Calculated properties

compound & symmetry & system & functional & remark & quadrupole coupling eQVzz/h of ¹¹⁵In [MHz] & net spin on the atom (in its Voronoi cell) [electrons] \\
\hline
bixbyite In$_2$O$_3$ & No. 206 & In monovacancy (VIn), charge +2, spin 3/2, on the In site with 6 O at a mean 2.19 Å, about C2 symmetry, nucleus: In with 5 O at 2.10 to 2.19 Å, 4.57 Å from the atom with the most spin, mean of 2 alike & PBEsol on HSE06 geometries & a lower, rearranged state exists; the state is in doubt; the ground state is unsure; not a gapped ground state in this method & 279 & 0.000 \\